La1 Zn2 in #74 was studied in derived from the RPA on formation and cohesion (on PBEsol's orbitals), where its energy of formation of the compound per atom of zinc at the RPA level equals -0.53 eV.